Simulation summary

compound, symmetry, system, method, result, experiment
Zr3NbC4, R-3m, -, time-dependent r2SCAN, main peak position of the TDDFT energy-loss function 21.8 eV, -
BaSO₄, Pnma, -, DFT-r2SCAN, modulus of rigidity (G) 20 GPa; Young's modulus of elasticity 54 GPa, "shear modulus 23.2 GPa (barite, single crystal, 298 K, isotropic average), Young's modulus 57.8 GPa (barite, polycrystal, natural massive barite)"
magnesite (MgCO₃), -, -, DFT-HSE06, "a-axis lattice thermal conductivity at 300 K (BTE, HSE06) 15.32 W m-1 K-1; lattice thermal conductivity along the b axis at 300 K from the Boltzmann transport equation with HSE06 15.32 W m-1 K-1; lattice thermal conductivity along the c axis at 300 K (BTE, HSE06) 14.97 W m-1 K-1; thermal-conductivity-weighted median phonon mean free path at 300 K from HSE06 BTE calculations 18.5 nm; directionally averaged lattice thermal conductivity κL of the isotopically pure crystal at 300 K from the HSE06 phonon BTE 15.58 W m-1 K-1; fractional four-phonon scattering rate Γ4/Γ_tot of heat-carrying phonons at 300 K from the HSE06 Boltzmann transport equation (BTE) 13.9 %", "thermal conductivity 5.84 W/(m K) (magnesite, 293 K), thermal conductivity 5.83 W/(m K) (magnesite, polycrystal, 298 K, average over crystal orientations)"
BiLa₃O₇, Cmcm, -, DFT-r2SCAN, "κL along the highest-κ direction at 300 K (r2SCAN, BTE) 4.10 W m-1 K-1", -
Mn₂Li₂Si₂O₇, Ama2, (100) face, r2SCAN+U+rVV10, ionization potential (IP) 5.32 eV, -
SnSr₆O₈, Fm3̄m, -, Boltzmann equation in the hybrid HSE06, "relative weight of the Wigner coherence term in κ_lat at 300 K (BTE with the HSE06 hybrid functional) 6.92 %; lattice thermal conductivity anisotropy ratio κ_max/κ_min at 300 K (BTE, HSE06) 1.00; lattice thermal conductivity along the least conductive direction at 300 K (BTE, HSE06) 5.04 W m-1 K-1; HSE06 mean relative line width of the phonon modes at 300 K from the Peierls-Boltzmann equation 2.80 %; Tr(κph)/3 at 300 K at the HSE06 level 5.04 W m-1 K-1", -
Hf₂N₂S, Immm, -, HSE06+D3, atomic volume 16.2 Å³/atom, -
Zn₂La₄O, I4/mmm, -, DFT-r2SCAN, total magnetic moment per atom 0.00 μB per atom, -